DFT results

Formula, Case, Theory, Bader charge of Mg (ground state) [e]
gallium monophosphide (GaP), "magnesium–sulfur complex (Mg_Ga–S_P), charge 0, atom: Mg with 3 P at 2.45 Å and 1 S at 2.47 Å, part of the defect", r²SCAN, 1.56